Computed values

crystal	case	functional	Bader charge of N (ground state) [e]	change in the Bader charge of N (from the perfect crystal) [e]
hexagonal GaN	Sc substitutional on Ga complexed with a Ge substitutional on Ga (Sc_Ga–Ge_Ga), charge +1, atom: N with 1 Ge at 1.86 Å, 2 Ga at 1.97 to 1.98 Å and 1 Sc at 2.10 Å, 1.9 Å from the defect	r2SCAN	-1.67	-0.06